The neutral Cu(i) defect in Ga3Al3P4As2 (#115) (24-atom cell) was studied in r²SCAN, where its largest shift of a host atom equals 0.128 Å.
The neutral H(i) defect in Y10Ga3Sb3 (#189) (32-atom cell) was studied in r²SCAN, where its largest shift of a host atom equals 0.066 Å.
Within r²SCAN, the neutral Hf(Zr) defect (site 1 of 2) in HfZr2MoC4 (#160) (32-atom cell) (remark: doubtful: the cell's symmetry or starting geometry may have kept it from a lower structure) is found to have a largest shift of a host atom of 0.015 Å.
Within r²SCAN, the neutral N(i) defect in RhCu2Al3 (#164) (36-atom cell) is found to have a largest shift of a host atom of 0.434 Å.
The neutral H(i) defect in Hg2Zn2Se3Te (#115) (32-atom cell) was studied in r²SCAN, where its largest shift of a host atom equals 1.028 Å.
The neutral B(i) defect in TiCuAl6 (#123) (32-atom cell) was studied in r²SCAN, where its largest shift of a host atom equals 0.632 Å.
The neutral Sc(i) defect in Mg2Sc6N (#225) (36-atom cell) was studied in r²SCAN, where its largest shift of a host atom equals 3.210 Å.
Within r²SCAN, the neutral Sb(i) defect in MgLa2Ni3Sb4 (#115) (30-atom cell) is found to have a largest shift of a host atom of 1.982 Å.
Within r²SCAN, the neutral Sc(i) defect in Sc8N5 (#166) (52-atom cell) is found to have a largest shift of a host atom of 0.332 Å.
Within r²SCAN, the neutral Zr(i) defect in Zr3TiWSi3 (#188) (32-atom cell) (remark: doubtful: a reported test of magnetic order or of stability may not show what is said of it) is found to have a largest shift of a host atom of 2.844 Å.
Within r²SCAN, the neutral Br(i) defect in SrClBr (#129) (24-atom cell) is found to have a largest shift of a host atom of 0.159 Å.
The neutral Xe(i) defect in SrPdGe3 (#107) (25-atom cell) was studied in r²SCAN, where its largest shift of a host atom equals 0.739 Å.
Within r²SCAN, the neutral Li(i) defect in Ba2SrNBi (#123) (30-atom cell) is found to have a largest shift of a host atom of 0.670 Å.
Within HSE, the neutral O(i) defect in GaAl4As3Sb2 (#119) (30-atom cell) is found to have a largest shift of a host atom of 0.804 Å.
Within r²SCAN, the neutral Si(i) defect in La6SiP2S3 (#12) (36-atom cell) is found to have a largest shift of a host atom of 0.545 Å.
Within r²SCAN, the neutral Pt(i) defect in Zr3Pt4Si4 (#71) (33-atom cell) is found to have a largest shift of a host atom of 0.959 Å.
A neutral Ga vacancy (next to 2 N) in Ga4Al4N5As3 (Cm) (32-atom cell) was studied in r²SCAN, where its largest shift of a host atom equals 0.614 Å.
Within r²SCAN, the neutral Pb(i) defect in Pd3Pb2Se2 (#166) (28-atom cell) is found to have a largest shift of a host atom of 2.598 Å.
Within r²SCAN, a neutral Y interstitial in Y3Zn11 (C2/m) (28-atom cell) is found to have a largest shift of a host atom of 0.697 Å.
The neutral V(Mg) defect (8-fold site) in Mg6IrBi2 (#157) (27-atom cell) was studied in GGA-PBEsol, where its largest shift of a host atom equals 0.650 Å.
Within r²SCAN, the neutral V(Ga) defect (site 1 of 3) in Ga5N2As3 (#5) (30-atom cell) is found to have a largest shift of a host atom of 0.958 Å.
The neutral Sn(i) defect in In3Sn5 (#47) (32-atom cell) was studied in GGA-PBEsol, where its largest shift of a host atom equals 2.300 Å.
Within r²SCAN, the neutral He(i) defect in K2Pd3Se4 (#70) (36-atom cell) is found to have a largest shift of a host atom of 0.364 Å.
Within r²SCAN, the neutral Si(i) defect in SnGeSi8 (#1) (30-atom cell) is found to have a largest shift of a host atom of 0.330 Å.
The neutral Pd(i) defect in NaPdTl2F6 (#139) (30-atom cell) was studied in r²SCAN, where its largest shift of a host atom equals 1.364 Å.
The neutral V(Y) defect (site 2 of 3) in Y6RuI10 (#2) (34-atom cell) was studied in HSE, where its largest shift of a host atom equals 0.277 Å.
The neutral Ca(i) defect in CaYZn10 (#47) (24-atom cell) was studied in r²SCAN, where its largest shift of a host atom equals 0.682 Å.
Within r²SCAN, the neutral O(i) defect in BaPtBiO6 (#149) (27-atom cell) is found to have a largest shift of a host atom of 0.691 Å.
Within r²SCAN, the neutral V(Pb) defect in BaPbHf2O6 (#38) (40-atom cell) is found to have a largest shift of a host atom of 0.224 Å.
Within r²SCAN, the neutral As(i) defect in InGa3P2As2 (#160) (48-atom cell) is found to have a largest shift of a host atom of 1.372 Å.
A neutral Al interstitial in Sc2CoAl8 (P4/mmm) (33-atom cell) was studied in r²SCAN, where its largest shift of a host atom equals 0.153 Å.
Within r²SCAN, the neutral He(i) defect in Cu3GeTe4 (#121) (32-atom cell) is found to have a largest shift of a host atom of 0.051 Å.